Calculated properties

crystal  case  theory  remark  stretched Co-N bond length in the TS geometry (bond breaking) [Å]  transition-state net Bader charge of the adsorbate [e]  ZPE difference between transition state and initial state [eV]
the reaction Co(tmeda)Cl* → CoCl* + tmeda* on Co/Si-terminated CoSi(100) precovered with 15.4 Si per nm²  1.56 nm² cell, tmeda: tetramethylethylenediamine  rev-vdW-DF2  the saddle has no imaginary mode on a rigid slab; the surface itself rearranges; the layer is metastable; a lower path, on which other bonds change too, may exist; DFT didn't follow the whole path; the saddle is mainly another motion than the bond's breaking  3.32  -0.95  -0.08